- Fe₂Co₂Ni(001) surface (C2/m), 5.5 Å slab: PBE average nearest-neighbor distance 2.447 Å, film thickness measured between the outermost atomic centers 4.177 Å, minimum interatomic distance 2.445 Å